Simulation summary

We ran r2SCAN meta-GGA on Zr2VCN2 (Cm, No. 8) and found that its density of states N(E) averaged over approximately E_F ± 0.2 eV is 0.727 states/eV per atom, its Drude plasma energy ħω_p averaged over directions is 2.510 eV and its orientationally averaged ρλ figure of merit is 16.04 10⁻¹⁶ Ω m².
We ran DFT (PBEsol) on Sc4SiGeS2 (I-4m2) (on the lattice of Y4SiGeS2) and found that its density of states N(E) averaged over approximately E_F ± 0.2 eV is 0.210 states/eV per atom.
When Pb3Ge2Si (Imm2, No. 44) (cell parameters taken from Sn3Ge2Si) is calculated with HSE06 hybrid DFT, the density of states N(E) averaged over approximately E_F ± 0.2 eV is 0.052 states/eV per atom.
When NiPt5Fe2 (I4/mmm, No. 139) (ε_biax = -3.6% in the (001) plane) is calculated with r2SCAN meta-GGA, the density of states N(E) averaged over approximately E_F ± 0.2 eV is 0.686 states/eV per atom, the spin polarisation in the vicinity of the Fermi level is -41.29 %, the highest spin moment of any atom is 3.482 μ_B, the E(ε) − E(0) is 40.71 meV/atom and the direction-averaged in-plane stress σ_ip (positive for tension) is -13.77 GPa.
When Zr4Cd (I4/mmm, No. 139) is calculated with DFT-LDA, the density of states N(E) averaged over approximately E_F ± 0.2 eV is 0.989 states/eV per atom.
We ran HSE06 hybrid DFT on AgNi2Ga (P4/mmm, No. 123) and found that its density of states N(E) averaged over approximately E_F ± 0.2 eV is 0.205 states/eV per atom.
When LaAg3Al (Cm, No. 8) is calculated with BEEF-vdW, the density of states N(E) averaged over approximately E_F ± 0.2 eV is 0.525 states/eV per atom.
When CuIr3 (Cmmm, No. 65) is calculated with r2SCAN meta-GGA, the density of states N(E) averaged over approximately E_F ± 0.2 eV is 1.458 states/eV per atom and the avg. Fermi velocity v_F is 3.343 10⁵ m/s.
We ran TM on Mg2CuAu4 (I4/mmm, No. 139) (remark: doubtful) and found that its density of states N(E) averaged over approximately E_F ± 0.2 eV is 0.340 states/eV per atom.
We ran r2SCAN meta-GGA on BaRhAl4Si2 (P4/mmm, No. 123) and found that its density of states N(E) averaged over approximately E_F ± 0.2 eV is 0.227 states/eV per atom.
When MgSn2 (P-62m) (on the lattice of MgIn2) is calculated with r2SCAN meta-GGA (remark: doubtful), the density of states N(E) averaged over approximately E_F ± 0.2 eV is 0.429 states/eV per atom.
We ran r2SCAN+rVV10 on MoV2S6 (R-3) (+1.6% uniaxial strain along [11-20]) and found that its density of states N(E) averaged over approximately E_F ± 0.2 eV is 0.600 states/eV per atom, its E(ε) − E(0) is 2.304 meV/atom and its stress along the uniaxial loading direction (positive for tension) is 2.530 GPa.